DFT results

VSi$_{2}$ (vanadium disilicide), (0001) surface slab, about 11 Å thick, with Mo for the outermost V | GGA-PBEsol (remark: doubtful) | density of states within about 0.2 eV of the Fermi level: 0.584 states/eV per atom
SiGe3 (space group P-6m2), neutral Ge vacancy (site 1 of 3), 32-atom cell | optB88-vdW | calculated gap between filled and empty levels: 0.000 eV
tetragonal molybdenum(IV) oxide, (100) surface plane, 11.7 Å film | SevenNet-0 (machine-learned potential) | surface energy: 1.21 J/m²
wurtzite GaAs (space group P63mc), (10-10) surface, 6.9 Å film | revPBE+D3(BJ) | ionization potential: 4.82 eV [observed: GaAs (phase not stated): ionisation energy = 5.47 eV (photothreshold)]